Simulation summary

Sc3GaAlN5 (Cm), neutral Sc vacancy (site 3 of 3), 30-atom cell, from the pure elements by MACE-MPA-0 (machine-learned potential) => formation energy 7.2 eV
rhombohedral Ni1 Pd1 (R-3m, No. 166) by DFT-LDA => computed band gap 0.0 eV
LaB6 (Pm-3m), (110) surface, 8.8 Å film by GGA-PBEsol => work function 5.0 eV [observed: work function = 2.5 eV (single crystal, (110) face)]
TaReS4 (Pm), sheet, 2 layers by HSEsol (remark: doubtful) => ionization potential 5.8 eV
monoclinic Ba5 O6 Sr1 (C2/m, No. 12), Rb replacing Ba (Rb_Ba) (site 1 of 3), 1 in 10 by HSE => computed gap between filled and empty levels 0.000 eV
NiAl, (110) film, about 8 Å thick, with Cu for the outermost Al by GGA-PBE => work function 4.8 eV
Pd2Si (P-62m), (10-10) surface, 16.7 Å film by DFT-LDA => computed band gap 0.0 eV [observed: bulk Pd2Si (P-62m): band gap = 0 eV (a metal, no gap)]
Pd by GGA-PBEsol => Drude plasma energy (mean over directions) 7.483 eV, resistivity times mean free path, ρλ (mean over directions) 4.043 10⁻¹⁶ Ω m² [observed: plasma energy = 6.5 eV (crystalline, Drude fit)]
Hf2Zr2CN3 (R3m), (11-20) surface, 6.4 Å film by GGA-PBEsol => mean distance to the nearest neighbour 2.143 Å, distance between the film's outermost nuclei 4.830 Å, shortest distance between two atoms 2.107 Å
face-centered cubic Co, (111) surface, 6.1 Å film by GGA-PBE => density of states within about 0.2 eV of the Fermi level 1.291 states/eV per atom, spin polarisation near the Fermi level -78.08 %, largest spin moment on one atom 1.765 μB
monoclinic Hf1 S2 Se2 Sn1 (P2/m, No. 10), free-standing 2D crystal, 2 layers by DFT-LDA => work function 6.1 eV
orthorhombic Br1 H1 O1 Pb1 (Pnma, No. 62), (100) surface, 7.3 Å film by GGA-PBEsol => surface energy 0.3 J/m2